Calculated properties

CF₃C(O)CC(CF₃)O* dissociating to CF₂C(O)CC(CF₃)O* + F* on Al/Cu-terminated η2-CuAl(001) (b < c < a) was studied in rev-vdW-DF2 (remark: this method missed its lab check), where its activation energy from the adsorbed reactant equals 0.20 eV.